DFT results

Task: estimate the r2SCAN+rVV10 result for AgBr$_6$Fr$_2$Pu (#225).
Answer: magnetization M 0.50 μB per atom

Q: What does r2SCAN+U give for O$_{18}$Pu$_5$Sr$_5$ (#2)?
A: The magnetization M is 0.00 μB per atom.

Task: estimate the r2SCAN meta-GGA result for CrMn4Ru (C2).
Answer: magnetization M 0.00 μB per atom

Q: What does r2SCAN meta-GGA give for Ce7Pt3 (P63mc)?
A: The magnetization M is 0.00 μB per atom.

Task: estimate the r2SCAN+rVV10 result for antifluorite potassium hexabromorhenate(IV).
Answer: magnetization M 0.00 μB per atom

Task: estimate the r2SCAN+rVV10 result for C$_6$H$_{12}$MnN$_8$O$_4$ (#2).
Answer: magnetization M 0.00 μB per atom

Q: What does r2SCAN meta-GGA give for FeSeZr$_4$ (#62)?
A: The magnetization M is 0.00 μB per atom.

Task: estimate the r2SCAN meta-GGA result for Sc5TiAl6 (Immm).
Answer: magnetization M 0.00 μB per atom

Task: estimate the r2SCAN+U result for O$_6$Pb$_2$PtPu (#12).
Answer: magnetization M 0.00 μB per atom

Q: What does r2SCAN meta-GGA give for AlCa$_8$Ga$_2$ (#12)?
A: The magnetization M is 0.07 μB per atom.

Task: estimate the r2SCAN meta-GGA result for Co$_2$Ga$_3$Hf$_3$Ni (#189).
Answer: magnetization M 0.00 μB per atom

Task: estimate the r2SCAN meta-GGA result for Cu4Te5O12Cl4 (P4/n).
Answer: magnetization M 0.00 μB per atom